Simulation summary

Within r²SCAN, KSi3As3 (Pbam) is found to have a magnetic moment of 0.00 μB per atom.
orthorhombic C2Mn4Zn (Pnma, #62) was studied in r²SCAN, where its magnetic moment equals 1.46 μB per atom.
tetragonal MgO4Sc2 (P4_122, #91) was studied in HSEsol, where its magnetic moment equals 0.00 μB per atom.
Within r²SCAN, orthorhombic Ca2Ir2Mg (Immm, #71) (remark: the magnetic order is undecided) is found to have a magnetic moment of 0.11 μB per atom.
trigonal Cd3SSeTe (P3m1, #156) was studied in r²SCAN+rVV10, where its magnetic moment equals 0.00 μB per atom.
Within r²SCAN, triclinic Ni5O12Ta3 (P1, #1) (remark: the magnetic order is undecided) is found to have a magnetic moment of 0.15 μB per atom.
Within r²SCAN, tetragonal Ba2HfO7RbTa (P4/mmm, #123) is found to have a magnetic moment of 0.00 μB per atom.
Ta8Au2C7 (P-3m1) was studied in r²SCAN, where its magnetic moment equals 0.00 μB per atom.
Within r²SCAN+rVV10, tetragonal BaIr2P2 (I4/mmm, #139) is found to have a magnetic moment of 0.00 μB per atom.
Within r²SCAN+rVV10, Li12Ag12Cu10Se3I32 (P2) (remark: the magnetic order is undecided) is found to have a magnetic moment of 0.00 μB per atom.
Within r²SCAN, monoclinic LiNa3O6Sn2 (C2/m, #12) is found to have a magnetic moment of 0.00 μB per atom.
triclinic La3NbO21Rb3ReTa4 (P1, #1) was studied in r²SCANh, where its magnetic moment equals 0.00 μB per atom.
Within r²SCAN, orthorhombic IrSi2 (Cmce, #64) is found to have a magnetic moment of 0.00 μB per atom.
orthorhombic O12Ru2Sr7 (Pbam, #55) was studied in PBEsol, where its magnetic moment equals 0.00 μB per atom.
tetragonal MgSe (I4/m, #87) was studied in r²SCAN+rVV10, where its magnetic moment equals 0.00 μB per atom.
rhombohedral AsBiHg4K24Te10 (R3m, #160) was studied in r²SCAN+rVV10, where its magnetic moment equals 0.00 μB per atom.
La2BC (P42/m) was studied in r²SCAN (remark: the magnetic order is undecided), where its magnetic moment equals 0.03 μB per atom.
Within r²SCAN, Hf3SnO7 (P21/c) is found to have a magnetic moment of 0.00 μB per atom.
Within r²SCAN+D4, monoclinic AsTe2 (C2, #5) is found to have a magnetic moment of 0.00 μB per atom.
Within PBEsol, Pt4Zn11Al (I4/mmm) is found to have a magnetic moment of 0.00 μB per atom.
CaZn2N2 (P-3m1) was studied in r²SCAN, where its magnetic moment equals 0.00 μB per atom.
tetragonal InVW8 (I4/mmm, #139) was studied in PBEsol, where its magnetic moment equals 0.00 μB per atom.
Within r²SCAN, orthorhombic Be2Pd3Pr (Pnma, #62) (remark: 4f moments left out) is found to have a magnetic moment of 0.00 μB per atom.
trigonal Co3GaMn2 (P-3m1, #164) was studied in r²SCAN, where its magnetic moment equals 0.72 μB per atom.
Within r²SCAN, monoclinic PTc3 (C2/m, #12) is found to have a magnetic moment of 0.00 μB per atom.
Within r²SCAN, monoclinic Hf2O9PtSr3 (P2_1/c, #14) is found to have a magnetic moment of 0.00 μB per atom.
rhombohedral CoCrO4 (R-3, #148) was studied in r²SCAN+U+rVV10, where its magnetic moment equals 0.00 μB per atom.
SrAg2O2 (P41212) was studied in r²SCAN, where its magnetic moment equals 0.00 μB per atom.
orthorhombic KNiO (Fmmm, #69) was studied in r²SCAN (remark: the magnetic order is undecided), where its magnetic moment equals 0.33 μB per atom.
Within r²SCAN, orthorhombic Ag2Cl4Zn (Pnma, #62) is found to have a magnetic moment of 0.00 μB per atom.
tetragonal CoFe3Rh4 (P4/mmm, #123) was studied in r²SCAN, where its magnetic moment equals 2.04 μB per atom.
Within r²SCAN, rhombohedral AcGaO3 (R-3c, #167) is found to have a magnetic moment of 0.00 μB per atom.